ordered Na0.75Li0.25S (P-6m2, hexagonal) (-2% strain applied along the [0001] axis) was studied in DFT-PBEsol, where its lowest zone-center optical phonon frequency (negative if imaginary) equals -64.65 1/cm.

Within DFT-PBE, RhCo (Pm-3m, cubic) (remark: doubtful: it includes the strain energy of another functional's geometry) is found to have an E_form of 0.2 eV per atom.

BeNi (Pm-3m, cubic) ((001) plane strained biaxially by -0.8%) was studied in DFT-PBEsol (remark: without LO-TO splitting), where its highest Γ-point phonon frequency equals 507 1/cm.

Within DFT-PBEsol, GaNbCGe (P3m1, trigonal) is found to have an E_form of 0.5 eV per atom.

Within PBE+D3, silicon(IV) oxide (Ima2, orthorhombic) ((001) plane strained biaxially by +0.5%) (remark: doubtful) is found to have a directionally averaged hole effective mass (harmonic mean) of 3.760 m_e.

Within HSEsol, an ultrathin sheet of tungsten(IV) telluride (remark: doubtful: the step to a band edge, which was taken from another method's bands, may not hold here) is found to have a calculated band gap E_g of 1.8 eV.

aluminium antimonide ((001) plane strained biaxially by +1.6%) was studied in GW (G₀W₀@PBE), where its calculated E_g^dir equals 2.112 eV. As measured, unstrained AlSb (zincblende, F-43m) has a smallest direct gap of 2.22 eV (298 K, electroreflectance).

ordered Mg0.875Zn0.125O (P2/m, monoclinic) (pressurized to 4.5 GPa) was studied in PBE+D3(BJ), where its electron effective mass m* equals 0.34 m_e.